First-principles data

- HfZr4CN4 (R3m, #160): PBEsol electronic DOS in a window of about ±0.2 eV centered on the Fermi energy 0.321 states/eV per atom